## BaCoGa6 (P4/mmm, no. 123)
PET-OMat-S (machine-learned potential) results
Hill-averaged shear modulus GH: 31.48 GPa
Young's modulus E in the Hill approximation: 80.44 GPa
elastic constant C11: 103.8 GPa
elastic constant C12: 31.54 GPa
elastic constant C13: 43.35 GPa
elastic constant C33: 99.24 GPa

## Al5CoSc3 (Amm2, no. 38), neutral Co self-interstitial (Co_{i}), 36-atom supercell, referenced to the pure elements
DFT-LDA results
remark: doubtful: it includes the strain energy of another functional's geometry
formation energy: 0.22 eV